First-principles data

[PBEsol] MgB₂TiO₆ in R3̄, No. 148: second-order elastic constant C13 = 80.24 GPa, second-order elastic constant C33 = 201.7 GPa, second-order elastic constant C44 = 69.82 GPa, ν (Hill average) = 0.255
[PBE] YLuSe2F2 in R-3m: second-order elastic constant C13 = 34.24 GPa, second-order elastic constant C33 = 148.1 GPa, second-order elastic constant C44 = 19.71 GPa, ν (Hill average) = 0.304, polycrystalline longitudinal sound velocity = 4.244 km s⁻¹, polycrystalline transverse sound velocity = 2.253 km s⁻¹
[PBEsol] NaScHgCd in P4mm: second-order elastic constant C13 = 29.94 GPa, second-order elastic constant C33 = 49.74 GPa, second-order elastic constant C44 = 29.52 GPa, ν (Hill average) = 0.286, polycrystalline longitudinal sound velocity = 3.018 km s⁻¹, polycrystalline transverse sound velocity = 1.653 km s⁻¹
[LDA] MoSeTe in R3m, No. 160: second-order elastic constant C13 = 21.71 GPa, second-order elastic constant C33 = 61.53 GPa, second-order elastic constant C44 = 24.68 GPa, ν (Hill average) = 0.217
[PBE] Fe3Co2Ni in P4/mmm: second-order elastic constant C13 = 167.7 GPa, second-order elastic constant C33 = 205.1 GPa, second-order elastic constant C44 = 113.4 GPa, largest atomic spin magnetic moment = 2.784 μ_B
[PBE] AuCoAs2 in P-3m1: second-order elastic constant C13 = 75.58 GPa, second-order elastic constant C33 = 192.8 GPa, second-order elastic constant C44 = 4.25 GPa, ν (Hill average) = 0.448
[GFN1-xTB (tight binding)] B2PN in P-4m2: second-order elastic constant C13 = 135.2 GPa, second-order elastic constant C33 = 456.6 GPa, second-order elastic constant C44 = 220.4 GPa, ν (Hill average) = 0.181, empirically estimated Vickers hardness = 28.81 GPa
[PBE+D3(BJ)] ordered In₀.₅Ga₀.₅S₀.₂₅Se₀.₇₅ in P3m1, No. 156: second-order elastic constant C13 = 11.37 GPa, second-order elastic constant C33 = 38.13 GPa, second-order elastic constant C44 = 8.56 GPa
[PBE+D4] InGaSe₃ in R3m, No. 160: second-order elastic constant C13 = 16.81 GPa, second-order elastic constant C33 = 50.62 GPa, second-order elastic constant C44 = 10.05 GPa, ν (Hill average) = 0.295
[PBEsol] SrPbF₄ in R3̄m, No. 166: second-order elastic constant C13 = 57.97 GPa, second-order elastic constant C33 = 111.2 GPa, second-order elastic constant C44 = 30.52 GPa, ν (Hill average) = 0.331, polycrystalline longitudinal sound velocity = 4.278 km s⁻¹, polycrystalline transverse sound velocity = 2.148 km s⁻¹
[PBE] MgZn4Te5 in R3m: second-order elastic constant C13 = 23.28 GPa, second-order elastic constant C33 = 77.75 GPa, second-order elastic constant C44 = 16.23 GPa
[PBE] SbPbAsO₆ in P312, No. 149: second-order elastic constant C13 = 53.21 GPa, second-order elastic constant C33 = 111.9 GPa, second-order elastic constant C44 = 36.41 GPa, ν (Hill average) = 0.300, polycrystalline longitudinal sound velocity = 5.018 km s⁻¹, polycrystalline transverse sound velocity = 2.684 km s⁻¹